Computed values

## tetragonal intermetallic VPd<sub>9</sub>Sn<sub>2</sub> [P4/mmm, #123]
DFT (r2SCAN) results
average QTAIM charge of V: 1.29 e
average QTAIM charge of Pd: -0.34 e
average QTAIM charge of Sn: 0.87 e

## hexagonal strontium copper silicide SrCu<sub>6</sub>Si<sub>4</sub> [P-6m2, #187]
DFT (r2SCAN) results
average QTAIM charge of Sr: 1.31 e
average QTAIM charge of Cu: -0.11 e
average QTAIM charge of Si: -0.16 e

## triclinic C<sub>17</sub>H<sub>16</sub>O<sub>5</sub> [P-1, #2]
r²SCAN+rVV10 results
average Bader volume of C: 9.5 Å^3
average Bader volume of H: 6.3 Å^3
average Bader volume of O: 15.3 Å^3

## cubic lutetium ruthenium germanide Lu<sub>4</sub>Ru<sub>7</sub>Ge<sub>6</sub> [Im-3m, #229]
DFT (r2SCAN) results
intensity reflection coefficient at 450 nm: 46 %
intensity reflection coefficient at 550 nm: 53 %
intensity reflection coefficient at 633 nm: 54 %
intensity reflection coefficient at 650 nm: 55 %

## tetragonal lanthanum copper germanide LaCuGe [I4<sub>1</sub>md, #109]
DFT (r2SCAN) results
shortest Cu–Ge distance: 2.44 Å
shortest La–Cu distance: 3.22 Å

## CaHf4(PO4)6 [R-3]
DFT (r2SCAN) results
E<sub>coh</sub> with spin-orbit coupling: 6.32 eV/atom

## hexagonal LiI
r²SCAN+rVV10 results
electric field gradient V<sub>zz</sub> at Li: 0.00 ×10²¹ V/m²
electric field gradient V<sub>zz</sub> at I: 0.054 ×10²¹ V/m²
η<sub>Q</sub>(I): 0.00
abs(C<sub>Q</sub>) for I: 0.898 MHz
maximum iodine nuclear quadrupole resonance (NQR) frequency: 0.269 MHz

## orthorhombic NpO<sub>2</sub>(CO<sub>3</sub>) [Imm2, #44]
r²SCAN+rVV10 results
maximum spin moment within an atomic sphere: 0.77 Bohr magnetons